Within PBEsol on r²SCAN+rVV10 geometries, a free-standing (100) slab of antipolar orthorhombic (Pbca) Hf0.5Zr0.5O2 with 6 cation layers (hkl relative to a 10.0 Å × 5.2 Å × 5.1 Å cell, alternating Hf and Zr cation planes, each surface covered with 1 HF per 27 Å² cell) (remark: not checked against measurements; sensitive to the arrangement of H) is found to have a magnitude of the difference between its faces' vacuum levels of 0.02 eV.